Computed values

- CdBeZnHgTe4 [I-4]: WC enthalpy of mixing ΔH_mix from the I-4 end members CdZn2HgTe4 and CdBe2HgTe4 1.888 meV per atom, orientationally averaged effective hole mass (harmonic average) 0.178 m_0